DFT results

| Formula | Space group | System | Theory | Volume [Å³ per atom] |
|---|---|---|---|---|
| AlCuTa | Amm2 | at 6 gigapascals | PET-OMAD-S (machine-learned potential) | 13.7 |
| Zn5CdO6 | Cm | uniaxial strain ∥ [100]: -1% | GGA-PBE | 13.1 |
| AlCuNiIr | P4mm | - | GGA-PBEsol | 12.3 |
| Ga4P3As | Cm | - | PET-OMAD-S (machine-learned potential) | 20.7 |